According to r2SCAN+rVV10 on rescaled rev-vdW-DF2 geometries, subsurface oxygen occupying an interstitial position in Ir(111) (O adlayer at 10.3 at./nm² (6 at./cell), most weakly held atom buried at its energetically preferred site no more than 2.15 Å down, rest of the layer still on the surface) (remark: the same calculation in rev-vdW-DF2 missed its lab check on pure metals) has an energy relative to the adsorbed state O* of 2.06 eV.